Task: estimate the PBEsol result for the point defect Te_S in RbYOS (Pmm2, no. 25) (1 out of 8).
Answer: substitution energy 1.26 eV

Q: What does PBE+D3(BJ) give for the point defect Cl_S (site 1 of 5) in Hf3S5Se (P3m1, no. 156) (1 out of 20) (remark: doubtful)?
A: The total spin moment ms of the cell is 0.084 Bohr magnetons and the maximum spin magnetic moment on a single atom is 0.013 Bohr magnetons.

Task: estimate the WC result for AgTcO4(001) surface (I4_1/a, no. 88) (film 11.1 angstroms in thickness) (remark: doubtful: it includes the strain energy of another functional's geometry).
Answer: surface energy γ 0.12 J m-2

Task: estimate the LDA result for fluorite-type LuH2.
Answer: electronic density of states near the Fermi level (within about 0.4 eV) 0.198 states/eV per atom

Q: What does PET-OMAD-S (machine-learned potential) give for ZnSiN2(11-20) surface (R3m, no. 160) (film 6.2 angstroms in thickness)?
A: The surface energy γ is 1.22 J m-2.

Q: What does PET-OMat-S (machine-learned potential) give for Th2CoN3(100) surface (Immm, no. 71) (film 7.0 angstroms in thickness)?
A: The surface energy γ is 1.56 J m-2.

Q: What does PBE give for the point defect Zn_Sc (site 1 of 2) in Sc2CaSnO6 (R3, no. 146) (1 out of 8)?
A: The cell parameter a is 5.492 Å, the c-axis lattice parameter is 14.67 Å, the doped-site bond distance d_avg, averaged over the 6 nearest neighbours is 2.166 Å and the volume change per atom is -0.360 %.

Q: What does HSE06+D3(BJ) give for 2H-AlN?
A: The calculated Eg is 5.41 eV.
Measurements on it find a band gap of 6.0 eV (wurtzite, 300 K).